DFT results

Rh<sub>3</sub>La (space group P6<sub>3</sub>/mmc) by r2SCAN → minimum Rh–Rh interatomic distance 2.64 Å, La–Rh nearest-neighbor distance 3.06 Å
CrMnCuSe<sub>4</sub> (space group Imma) by r2SCAN → Cu–Se nearest-neighbor distance 2.38 Å, Mn–Se nearest-neighbor distance 2.51 Å, Cr–Se nearest-neighbor distance 2.52 Å
Ga<sub>2</sub>NiHf (space group I4mm) by r2SCAN → Ni–Ga nearest-neighbor distance 2.41 Å, Hf–Ni nearest-neighbor distance 2.65 Å, Hf–Ga nearest-neighbor distance 2.79 Å
As3MnRh4Y2 (space group P-4m2, #115) by r2SCAN → Rh–As nearest-neighbor distance 2.36 Å, Mn–Rh nearest-neighbor distance 2.47 Å, Y–As nearest-neighbor distance 3.10 Å
Mg2In6Sn (space group C2/m) by r2SCAN → Mg–Sn nearest-neighbor distance 3.01 Å, In–Sn nearest-neighbor distance 3.10 Å, Mg–In nearest-neighbor distance 3.11 Å
ZrSCl<sub>3</sub> (space group P2/c) by r2SCAN+rVV10 → minimum S–S interatomic distance 2.06 Å, Zr–Cl nearest-neighbor distance 2.34 Å
Fe3Ir2 (space group C2/m) by r2SCAN → minimum Fe–Fe interatomic distance 2.56 Å, Fe–Ir nearest-neighbor distance 2.58 Å
AgTl<sub>2</sub>NaF<sub>6</sub> (space group R3) by r2SCAN → Tl–F nearest-neighbor distance 2.16 Å, Na–F nearest-neighbor distance 2.28 Å, Ag–F nearest-neighbor distance 2.39 Å
Mn<sub>2</sub>NaRb<sub>3</sub>O<sub>8</sub> (space group P-3m1) by r2SCAN+U → Mn–O nearest-neighbor distance 1.62 Å, Na–O nearest-neighbor distance 2.40 Å, Rb–O nearest-neighbor distance 2.77 Å
UO3 (space group P212121) by r2SCAN → U–O nearest-neighbor distance 1.84 Å
InCaP (space group Pnma) by r2SCAN+rVV10 → In–P nearest-neighbor distance 2.68 Å, Ca–P nearest-neighbor distance 2.91 Å
Zn<sub>9</sub>Au<sub>3</sub>La (space group C2/m) by r2SCAN → minimum Zn–Zn interatomic distance 2.54 Å, Au–Zn nearest-neighbor distance 2.64 Å, La–Zn nearest-neighbor distance 3.25 Å
Ba3NpPu2O9 (space group P-3m1) by r2SCAN+U → Pu–O nearest-neighbor distance 2.21 Å, Np–O nearest-neighbor distance 2.22 Å, Ba–O nearest-neighbor distance 3.12 Å
Zn<sub>4</sub>CuSr<sub>2</sub>Si<sub>3</sub> (space group P-4m2) by r2SCAN → Cu–Zn nearest-neighbor distance 2.50 Å, Zn–Si nearest-neighbor distance 2.50 Å, Sr–Si nearest-neighbor distance 3.21 Å
InFrO (space group Cmce) by r2SCAN+rVV10 → In–O nearest-neighbor distance 2.13 Å, Fr–O nearest-neighbor distance 3.05 Å
GaCu<sub>4</sub>Ge (space group Cmcm) by r2SCAN → Cu–Ga nearest-neighbor distance 2.45 Å, minimum Cu–Cu interatomic distance 2.50 Å, Cu–Ge nearest-neighbor distance 2.53 Å